Calculated properties

r2SCAN+rVV10 predicts that Ru substituting for Ge in stannite Cu2CdGeSe4 [I-42m] (1 in 4) has a net spin moment of the cell of 0.000 μB and a largest spin moment on one atom of 0.000 μB.